Calculated properties

formula & space group & case & functional & remark & E$_{form}$ [eV per atom] \\
\hline
Ni3Ag2Cu3Pd4 & P3m1 & - & MACE-MPA-0 (machine-learned potential) & - & 0.1 \\
cubic GaB$_3$P$_4$ & P-43m, No. 215 & - & PET-OMAD-S (machine-learned potential) & - & -0.2 \\
HfNb2V3N6 & P3m1 & - & DFT (PBE) & - & -1.1 \\
trigonal Al$_3$Ni$_2$Ti & P-3m1, No. 164 & - & DFT (PBEsol) & doubtful: it includes the strain energy of another functional's geometry & -0.3 \\
hexagonal B$_2$NAs & P-6m2, No. 187 & - & optB88-vdW & - & 0.6 \\
tetragonal In$_2$O$_2$Te & I4/mmm, No. 139 & - & DFT (PBEsol) & doubtful: it includes the strain energy of another functional's geometry & -0.9 \\
monoclinic TiTa$_5$C$_6$ & C2/m, No. 12 & - & optB88-vdW & doubtful: it includes the strain energy of another functional's geometry & -0.8 \\
trigonal GeSi$_5$ & P3m1, No. 156 & - & PET-OMAD-S (machine-learned potential) & - & 0.0 \\
trigonal Bi$_3$Ni$_2$ & P-3m1, No. 164 & - & DFT (PBE) & - & 0.1 \\
monoclinic Ni$_5$PtFe$_4$ & P2/m, No. 10 & - & DFT (PBE) & doubtful: it includes the strain energy of another functional's geometry & -0.1 \\
orthorhombic SnTiCa$_2$O$_6$ & Amm2, No. 38 & - & DFT (PBEsol) & - & -2.7 \\
rhombohedral Zn$_4$Mg$_3$O$_7$ & R3m, No. 160 & R3m-ordered, unlike-pair fraction 14% & LAK & doubtful: it includes the strain energy of another functional's geometry & -2.3 \\
PbSi5C5Sn & Cm & - & DFT (PBE) & doubtful: it includes the strain energy of another functional's geometry & 0.5 \\
orthorhombic Au$_4$GeSiSb$_4$ & Amm2, No. 38 & - & MACE-MPA-0 (machine-learned potential) & - & 0.1 \\
trigonal SnSi$_2$C$_3$ & P3m1, No. 156 & - & SevenNet-l3i5 (machine-learned potential) & - & 0.4 \\
tetragonal CuCoLa$_2$Sb$_4$ & P-4m2, No. 115 & - & r2SCAN+rVV10 & doubtful: it includes the strain energy of another functional's geometry & -0.8 \\